Calculated properties

Calculations on a potassium atom occupying a strontium lattice site in Cu₂Ca₂Sr (space group P4/mbm, no. 127) (1 in 6) with r²SCAN yield a density of states within about 0.4 eV of the Fermi energy of 0.669 states/eV per atom. With PBEsol, we obtain for Mg₂B(112̄0) (space group P3̄m1, no. 164) (7.8 Å film) a work function of 3.79 eV. Calculations on Rb3NbS2Te2 (space group Fmm2) with HISS yield a mean atomic volume of 39.2 Å^3/atom. With LDA, we obtain for Zn₂KRbP₂(112̄0) (space group P3̄m1, no. 164) (4.0 Å film) (remark: doubtful: it includes the strain energy of another functional's geometry) a γ_surf of 0.66 J m-2.